the reaction Ti(N(CH3)2)2Cl2* + Al(CH3)2* → Ti(N(CH3)2)2Cl* + Al(CH3)2Cl* on Al-terminated Al3Ti(110); r²SCAN+rVV10//rev-vdW-DF2 (remark: this method puts whole depositions too far uphill; an adsorbate has partly split); reaction energy (each species adsorbed separately) 0.26 eV
the reaction IrCl2* + H* → IrCl* + HCl* on Si-terminated IrSi(011) (axes b < a < c); rev-vdW-DF2 (remark: this method puts whole depositions too far uphill); reaction energy (each species adsorbed separately) 0.85 eV